Simulation summary

NaCNS (space group Pnma), substitutional P on the S site (PS), 1 out of 8 | mBEEF | net spin moment of the cell 1.003 μB | largest spin moment on one atom 0.342 μB
CrAlF6 (space group P-31c), substitutional In on the Al site (InAl), 1 out of 6 | r2SCAN+rVV10 | net spin moment of the cell 18 μB | largest spin moment on one atom 2.526 μB
KRhSe2 (space group R3m), substitutional Mn on the Rh site (MnRh), Mn doping level: 25% | DFT (PBEsol) (remark: doubtful: the moment doesn't fit the electron count, so bands are partly filled on this k-mesh) | net spin moment of the cell 3.625 μB | largest spin moment on one atom 3.576 μB
CsRbAg2HfSe4 (space group P2), neutral Hf-on-Ag antisite (site 2 of 2), 36-atom cell | r2SCAN meta-GGA | net spin moment of the cell 1 μB | largest spin moment on one atom 0.207 μB
reidite (ZrSiO4) (space group I41/a), substitutional In on the Si site (InSi), 1 out of 10 | DFT (PBEsol) | net spin moment of the cell 0.996 μB | largest spin moment on one atom 0.073 μB
FeCo2InN (space group P4/mmm), substitutional P on the N site (PN), 1 out of 6 | HSE06 hybrid DFT | net spin moment of the cell 26.67 μB | largest spin moment on one atom 2.519 μB
alpha-CuGaO2, substitutional Na on the Ga site (NaGa), Na doping level: 7.69% | DFT (PBEsol) | net spin moment of the cell 2 μB | largest spin moment on one atom 0.144 μB
InGaAl2N4 (space group P-42c), substitutional C on the N site (CN), 1 out of 16 | mTASK | net spin moment of the cell 1 μB | largest spin moment on one atom 0.321 μB